First-principles data

Sr$_2$AuSi$_3$ (space group P6/mmm, no. 191); r2SCAN meta-GGA; ΔE$_f$ -0.7 eV per atom
La$_3$Pd$_7$Au$_2$ (space group P4/mmm, no. 123); r²SCAN+rVV10; ΔE$_f$ -0.8 eV per atom
FeCo$_3$AlSi (space group P3m1, no. 156); r2SCAN meta-GGA; ΔE$_f$ -0.5 eV per atom
Nb$_2$VMo$_2$ReAl$_2$ (space group C2, no. 5); r2SCAN meta-GGA; ΔE$_f$ -0.3 eV per atom